DFT results

Formula; Space group; System; Functional; Result
ordered In0.5Ga0.5P0.5As0.5; R3m, #160; -; PET-OMat-S (machine-learned potential); average volume per atom 25.1 A^3/atom
Al4GeSiS10; Pmn21; -0.8% biaxial strain in the (001) plane; HSE06@PBE; computed E_g 3.10 eV
rutile VO2; P42/mnm, #136; -; DFT (PBE); "density of states N(E) averaged over approximately E_F ± 0.2 eV 0.505 states/eV per atom; electron spin polarization in an energy window around E_F 99.17 %; largest local magnetic moment (spin contribution) 1.046 μB"
WTeSe; -; 2D form; r2SCAN meta-GGA; softest optical mode frequency at q = 0 (negative if unstable) 81.74 cm^-1
ordered Hf0.25Zr0.25Ti0.5O2; C222, #21; +1.5% biaxial strain in the (001) plane, other dimensions held; DFT (PBEsol); "mean distance to the closest neighbouring atom 1.997 Å; shortest bond length from Ti to its first coordination sphere 1.985 Å; largest Ti–ligand distance in the first coordination shell 1.996 Å"
ordered Ba0.6Sr0.4CrO3; Cmmm, #65; -; r2SCAN meta-GGA; largest local magnetic moment (spin contribution) 2.120 μB
MgCaO2; R-3m, #166; +2% biaxial strain in the (11-20) plane, other dimensions held; rigid-ion Morse (force field); "elastic strain energy 8.686 meV atom⁻¹; average in-plane stress (tensile positive) 5.722 GPa"
Rb3La2P3; R-3m, #166; -; revPBE; computed E_g 0.00 eV